Simulation summary

When an Au substitutional on Hf (Au_{Hf}) in ordered Hf0.5Zr0.5O2 (Pc, #7) (polar orthorhombic phase, Hf and Zr in alternate (001) planes, charge -2, spin 1/2, about C1 symmetry, nucleus: Au with 4 O at 2.09 to 2.24 Å, part of the defect and with the most spin) is calculated with DD-PBE0 on HSE06 geometries (remark: transition-metal guests' couplings missed their lab check; the orbital term is left out, and may be large), the isotropic part of the ¹⁹⁷Au hyperfine tensor is -190 MHz and the b(¹⁹⁷Au) (A∥ = A_iso + 2b) is -25.6 MHz. We ran RPBE on r2SCAN geometries on P on Ni's site in amorphous Ni50Ta50 (mean over sites) (remark: not checked against measurements; a learned potential made the glass; only 2 sites gave a value; sites were chosen for an easy hop of the host's atom) and found that its impurity–vacancy binding energy with a neighboring V_Ni (positive values mean attraction) is 0.23 eV and its energy barrier for hopping into an adjacent Ni vacancy is 0.87 eV. We ran r2SCAN on r2SCAN+rVV10 geometries on an F atom (bonded to Zn of the surface) of reacted NF3 (split into FN (on O) and 2 × F (on Zn)) on clean wurtzite ZnO(10-10) (coverage 0.75 per nm²) (remark: other products may be lower) and found that its Bader atomic charge q(F) in the electronic ground state is -0.68 e. We ran transition-state theory on RPBE with r2SCAN+rVV10's prefactor on a single Ir adatom at a B step (with a triangular microfacet) of Os(0001) (remark: the same calculation in r2SCAN+rVV10 missed its lab check on barriers) and found that its on-terrace surface-diffusion hopping rate per path at 25 °C is 8.7 s⁻¹, its on-terrace surface-diffusion hopping rate per path at 100 °C is 1800 s⁻¹, its on-terrace surface-diffusion hopping rate per path at 250 °C is 790000 s⁻¹ and its on-terrace surface-diffusion hopping rate per path at 400 °C is 2.3e+07 s⁻¹. We ran rev-vdW-DF2 on r2SCAN+rVV10 geometries on one HF molecule in a-SiO2 (normal density, bond-switching model) (at one cell's lowest site, centred 2.63 Å from the nearest atom of the undisturbed glass, closest contact H to O 1.70 Å) (remark: not checked against measurements; the glass is a bond-switching model) and found that its insertion energy (from the gas phase, negative when bound) is -0.50 eV. When an O atom (bonded to 2 Ga and 2 Zn; 2.92 Å from the defect) at an O vacancy holding one H (charge +1; as H on metal; the missing O was bonded to 1 Ga and 2 Zn; nearest metals Ga at 1.7 Å, Zn at 1.9 Å, Zn at 3.3 Å, Zn at 3.3 Å and Ga at 3.3 Å) in amorphous oxide of Ga and Zn in the atomic ratio 1:2 is calculated with r²SCAN (remark: not checked against measurements; a learned potential made the glass; without the cell's charged background, about 0.2 eV higher per unit of positive charge; with the core hole its sign may differ), the initial-state ΔBE(O 1s) vs. the O mean in the defect-free film is 0.17 eV and the initial-state ΔBE(O 1s) vs. the same atom without the defect is 0.12 eV. We ran transition-state theory on HSE06-D3(BJ)//r2SCAN+rVV10 on the reaction C(CH3)3* → H* + CH2C(CH3)2(g) (β-hydride elimination; the group's β H atom goes to a surface P atom that is bonded to its site) at the two atoms of one dimer (In-C(CH3)3 and bare P) on otherwise clean InP(001)-2×4 with mixed dimers (2.77 nm² cell) (remark: not checked against measurements) and found that its log₁₀ of the first-order rate constant for barrier crossing at 400 °C, in s⁻¹ is 4.9, its log₁₀ of the first-order rate constant for barrier crossing at 550 °C, in s⁻¹ is 6.3 and its log₁₀ of the first-order rate constant for barrier crossing at 700 °C, in s⁻¹ is 7.4. When interstitial F (1.9 Å into the monoclinic HfO2(010) from the electrode's outer plane; nearest its centre are F at 0.0 Å, Hf at 2.1 Å and Hf at 2.1 Å) in a stack of monoclinic HfO2(010) between Pt(111) electrodes is calculated with PBEsol on r2SCAN geometries (remark: atoms' shifts narrowly missed their lab check; one small model of the interface), the initial-state Pt 4f binding energy shift due to the defect, for a single atom 3.5 Å from the defect centre is -0.05 eV, the initial-state Hf 4f binding energy shift due to the defect, for a single atom 3.5 Å from the defect centre is -0.08 eV and the initial-state O 1s binding energy shift due to the defect, for a single atom 3.6 Å from the defect centre is 0.06 eV. We ran B2GP-PLYP-D3(BJ)//ωB97X-D3(BJ) on the gas-phase dissociative ionization e⁻ + SnH3(hmds) → SnH2(hmds) + H⁺ + 2 e⁻ (hmds: bis(trimethylsilyl)amido) (remark: not checked against measurements) and found that its thermochemical threshold at 0 K is 16.63 eV. We ran rev-vdW-DF2//r2SCAN+rVV10 on the reaction GeH3SiH3(g) → GeH2SiH3* + H* (dissociative adsorption) at the two atoms of one dimer (bare Si and bare Si) on (001)-oriented Si with an otherwise H-saturated 2×1 surface reconstruction (2.36 nm² cell) (remark: r2SCAN+rVV10 missed its lab check on barriers) and found that its barrier height ΔE‡ referenced to the adsorbed reactant state is 0.23 eV, its transition state energy ETS referenced to the non-interacting reactants is -0.27 eV, its Ea (reverse) is 2.22 eV and its overall Ea (max. rise from any state to a later state) is 0.23 eV. We ran r²SCAN on Tc on Ga's site in zinc-blende GaP (F-43m) (in its lowest form at each charge) (remark: not checked against measurements) and found that its relaxation volume for q = +1, EF at the VBM is 0.2 Å³, its relaxation volume ΔV_rel of the +1 charge state, Fermi energy at the conduction band edge is -2.9 Å³, its slope of defect formation energy vs. (001) biaxial tensile strain, charge state +1, Fermi level at VBM is -1 meV/% and its strain derivative of the defect formation energy under uniaxial tension along [110], charge state +1, Fermi level at the VBM is -1 meV/%. When the reaction Bi (adatom) + Si (top layer) → Bi (top layer) + Si (adatom) (an adatom's exchange into the top layer) on clean 2×1 surface of pseudomorphic Si0.75Ge0.25(001) with the Si in-plane lattice parameter (in-plane strain −1.0%) (2.36 nm² cell) is calculated with HSE06-D3(BJ)//r2SCAN+rVV10 (remark: not checked against measurements; one random arrangement of the alloy), the Ea,fwd, largest local-minimum-to-saddle rise is 1.18 eV and the E_rev‡, largest minimum-to-saddle rise is 1.25 eV. When vanadium (V, which isn't a vacancy) on Al's site in In3AlAs4 (P-43m) (an ordered alloy, in the growth that favours it most, with chemical potentials relative to the elements of -1.36 eV for V and -1.22 eV for Al) is calculated with r2SCAN+rVV10 with HSE06 band edges (remark: the defect may not keep this charge in a larger cell; not checked against measurements), the energy of formation for net charge +2 with the electron chemical potential at the VBM is 1.31 eV. When Na migration by the vacancy mechanism in RhAl (Pm-3m) (on Al's site, paired with a vacancy of Al) is calculated with PBEsol on r2SCAN geometries (remark: not checked against measurements; an upper bound; activation energies built on it missed their lab check), the migration energy for three-dimensional diffusion is 2.09 eV and the E_saddle,max (solute hops) − E_min (solute–vacancy pair) is 1.64 eV. We ran rev-vdW-DF2 on r2SCAN+rVV10 geometries on individual Sr atom on a free-standing 1H-MoTe2 membrane with a single-atom Mo vacancy (remark: not checked against measurements; a trap on the path costs more to leave; leaving the opening costs more) and found that its activation energy for penetration of the sheet from the site where it lands is 1.25 eV. When ZrO2 (polar orthorhombic, No. 29) doped with Sc on 6.25% of cation sites and H on 3.12% of anion sites (stress-free, one quasi-random Zr30Sc2O62H2 cell, single domain, axis 1 the long one and 3 along the polarization as counted from fluorite) is calculated with r²SCAN (remark: not checked against measurements), the piezoelectric coefficient d33 is -1.5 pm/V, the piezoelectric coefficient d31 is -3.5 pm/V, the piezoelectric coefficient d32 is -3.0 pm/V, the piezoelectric coefficient d15 is -3.6 pm/V, the piezoelectric coefficient d24 is 7.8 pm/V and the clamped-film piezoelectric coefficient d33,f along c is -3.42 pm/V. We ran transition-state theory with Eckart tunneling on PBE0-D3(BJ)//ωB97X-D3(BJ) on the gas-phase conversion of Mo(OH)3Cl2 to Mo(OH)4Cl via protonolysis by H2O with release of HCl (remark: the same calculation in ωB97M-V missed its lab check on rates) and found that its log₁₀ of the second-order rate constant (cm³ molecule⁻¹ s⁻¹) in the infinite-pressure limit at 100 °C is -16.3, its log₁₀ of the second-order rate constant (cm³ molecule⁻¹ s⁻¹) in the infinite-pressure limit at 200 °C is -15.8, its log₁₀ of the second-order rate constant (cm³ molecule⁻¹ s⁻¹) in the infinite-pressure limit at 300 °C is -15.4 and its log₁₀ of the second-order rate constant (cm³ molecule⁻¹ s⁻¹) in the infinite-pressure limit at 400 °C is -15.1. We ran LAK on r2SCAN geometries on an O atom (bonded to 2 In and 2 Ga; 3.83 Å from the defect) at an O vacancy (charge 0; the missing O was bonded to 2 In and 2 Ga; nearest metals In at 2.0 Å, Ga at 2.0 Å, Ga at 2.4 Å, In at 2.9 Å and In at 3.4 Å) in amorphous oxide of In and Ga in the atomic ratio 1:1 (remark: such values missed their lab check; a learned potential made the glass) and found that its ¹⁷O quadrupole coupling C_Q (eQV_zz/h) is -3.24 MHz. We ran r2SCAN with semicore states on an O atom (bonded to 1 In, 1 Ga and 1 Zn at 1.89 to 2.09 Å) in amorphous In-Ga-Zn oxide (In:Ga:Zn = 3:1:1) (defect-free, quenched sample 6) (remark: such values missed their lab check; a learned potential made the glass) and found that its ¹⁷O quadrupole coupling C_Q (eQV_zz/h) is 4.81 MHz. We ran rev-vdW-DF2 on SiH3Cl* on ScSi(010) (Sc/Si termination, cell with c < a < b) (remark: this method missed its lab check on binding energies; some starts fell apart, so it may be short-lived) and found that its ΔG_ads (harmonic approximation, 200 °C, 10 Pa) is -0.12 eV, its ΔG_ads (harmonic approximation, 300 °C, 10 Pa) is 0.13 eV and its ΔG_ads (harmonic approximation, 400 °C, 10 Pa) is 0.38 eV. We ran r²SCAN on a freestanding [010]-oriented nanowire, 0.6 nm in diameter, of orthorhombic Cu3Al (Pmmn, #59) (with the a axis shorter than b, 12 atoms per repeat, as Al3Cu9) (remark: partly reconstructed from the ideal cut) and found that its average bond length change upon relaxation from the ideal cut is 1.2 % and its max. NW cross-sectional width (nucleus to nucleus) is 4.6 angstrom. When a Ti substitutional on Al adjacent to a Ca substitutional on Al (Ti_{Al}–Ca_{Al}) in wurtzite aluminum nitride (charge -1, spin 1/2, about Cs symmetry, nucleus: N with 3 Al at 1.86 to 1.87 Å and 1 Ti at 2.05 Å, 2.05 Å from the atom with the most spin) is calculated with PBEsol on HSE06 geometries (remark: the sign means little, as η is near 1), the CQ(¹⁴N) is 0.32 MHz. We ran PBEsol on the band of the antisymmetric Mo-N stretch of N bonded to two C and two Mo (mixed with the skeletal bend at N bonded to two C and two Mo; one mode per cell) at the reacting site before the step NMe2* → NMe* + CH3* (earlier: NMe2 is adsorbed alone) on bare Mo(110) (1.1 nm² cell) (remark: such values missed their lab check in r2SCAN+rVV10) and found that its harmonic frequency is 386 cm-1. We ran PBEsol on Mg-doped Σ9 (114)[1-10] symmetric tilt grain boundary of fcc Cu (one solute atom per 1.08 nm²) (remark: the same calculation in r2SCAN missed its lab check) and found that its solute binding energy at the most stable site relative to a substitutional site in bulk Cu, negative if bound is -0.51 eV. When the reaction SiCl2OH* → SiCl2* + OH* on Si-terminated Mo5Si3(110) is calculated with RPBE//rev-vdW-DF2 (remark: not checked against measurements), the energy change of the surface reaction, each species adsorbed on its own is 0.00 eV. When the surface reaction HCOOH(ads) → CHOH(ads) + O(ads) on Ir(211) precovered with 1.6 ethylcyclopentadienyl groups per nm² (1.82 nm² cell) is calculated with rev-vdW-DF2 (remark: not checked against measurements), the energy change of the surface reaction, each species adsorbed on its own is -0.72 eV. When an N atom (bonded to 2 C and Si, and to W of the surface) of intact adsorbed SiMe3(NEt2) on bare (110)-oriented tungsten surface (coverage 0.88 per nm²) is calculated with r2SCAN+rVV10, the nitrogen–carbon bond length is 1.49 angstrom, the nitrogen–silicon bond length is 1.83 angstrom, the N–W(surf) bond length is 2.58 angstrom and the vertical position with respect to the top non-H surface atom prior to adsorption is 2.6 angstrom. When the etch reaction LaCl3(s) + HCOOH(g) → LaCl2(HCOO)(g) + HCl(g) of bulk LaCl3 (P63/m) is calculated with HSE06-D3(BJ)//r2SCAN+rVV10 (remark: only r2SCAN+rVV10 has a lab check's verdict), the ΔE_overall per atom removed is 3.46 eV. When a Cl atom (bonded to B, and to 2 Hf of the surface; one of 2 alike) of intact adsorbed BCl3 on bare monoclinic HfO2(001) (coverage 0.95 per nm²) is calculated with PBEsol ΔSCF on r2SCAN+rVV10 geometries (remark: not checked against measurements; the surface is metastable, as it has a lower form; at best metastable, as a reacted form is lower; a bond of the surface opens), the EB(Cl 2p3/2) − EB(Cl 2p3/2, Cl bonded to B in BCl3 gas) is -1.65 eV. We ran PBEsol on lutetium-doped HfO2, antipolar orthorhombic phase (Pbca), 6.25% of cation sites doped, 1.56% of oxygen sites vacant as compensation (clamped to the polar phase's (111) plane at +2% biaxial strain, in its own lowest orientation, one quasi-random Hf30Lu2O63 cell) (remark: not checked against measurements) and found that its film energy relative to the polar orthorhombic phase (Pca2_1) film is -8.4 meV per formula unit. We ran PBEsol on HSE06 geometries on an Os substitutional on Zr (Os_{Zr}) in monoclinic zirconia (P21/c, #14) (charge +1, spin 3/2, about C1 symmetry, nucleus: Os with 6 O at 1.90 to 2.04 Å, part of the defect and with the most spin) and found that its spin density integrated over the atom's Voronoi cell is 1.905 electrons. We ran LAK on r2SCAN geometries on an O atom (neighbours Ga at 1.91 Å (which has 4 O), Zn at 1.92 Å (4 O), Zn at 1.98 Å (4 O), Zn at 2.17 Å (4 O); 3.84 Å from the defect) at an O vacancy (charge 0; the missing O was bonded to 2 Ga and 1 Zn; nearest metals Ga at 1.5 Å, Ga at 1.7 Å, Ga at 3.5 Å, Ga at 3.6 Å and Zn at 3.6 Å) in amorphous oxide of Ga and Zn in the atomic ratio 1:1 (remark: such values missed their lab check; a learned potential made the glass; includes a lasting rearrangement of the glass; the sign means little, as η is near 1) and found that its ¹⁷O quadrupole coupling C_Q (eQV_zz/h) is -2.27 MHz and its electric-field-gradient (EFG) asymmetry η is 0.96.